Computed values

perfect crystal of hcp Ru, minimal cell that admits no slip, under tension along the (10-15) plane normal at 0 K, no transverse strain or shear, positive stress means tension
functional: RPBE
normal stress (at 0% strain): -0.2 GPa
normal stress (at 3% strain): 15.5 GPa
normal stress (at 6% strain): 27.3 GPa
normal stress (at 9% strain): 35.7 GPa
normal stress (at 12% strain): 37.7 GPa
normal stress (at 12.75% strain): 36.3 GPa

Ta substituting for Cu at the Σ5 (310)[001] symmetric tilt grain boundary in fcc Cu, one Ta atom per 0.20 nm² of boundary, pulled along its normal at 0 K with the lateral lattice held, 40-site bicrystal 3.6 Å across at its narrowest with boundaries 12 Å apart, strain counted from the clean bicrystal's length, tension positive
functional: RPBE
normal stress (at 0% strain): -0.6 GPa
normal stress (at 3% strain): 3.8 GPa
normal stress (at 6% strain): 7.7 GPa
normal stress (at 9% strain): 10.8 GPa
normal stress (at 12% strain): 13.2 GPa
normal stress (at 15% strain): 14.8 GPa

interstitial B at the Σ9 (221)[1-10] symmetric tilt grain boundary in CsCl-type NiAl, one B atom per 0.25 nm² of boundary, pulled along its normal at 0 K with the lateral lattice held, 56-site bicrystal 4.0 Å across at its narrowest with boundaries 14 Å apart, strain counted from the clean bicrystal's length, tension positive
functional: RPBE
remark: a lower structure of the boundary may exist; not fully relaxed; a rearranged structure's, as it has already given way in part
normal stress (at 27% strain): 11.3 GPa

fcc Al bicrystal with Σ9 (221)[1-10] symmetric tilt grain boundaries, 0 K tensile test along the boundary normal without Poisson contraction, 80-site bicrystal, smallest width 5.6 Å, boundary separation 14 Å, cutoff energy 450 eV, strain referenced to the pristine bicrystal length, tensile positive
functional: PBEsol
normal stress (at 18% strain): 8.8 GPa